DFT results

unsupported (101) nanosheet comprising 6 cationic layers of t-Hf0.5Zr0.5O2 (P42/nmc), indexed on a 3.6 × 3.6 × 5.2 Å cell, Hf and Zr in alternate planes, with 2 H2O taken up on each face, doped with 1 Ge for Hf per 45 Å² cell, dopants in the outermost cation layer at the face with the higher vacuum level before doping / r²SCAN+rVV10 (remark: this method missed its lab check) / segregation energy from the film's middle (negative if favorable): -0.275 eV per Ge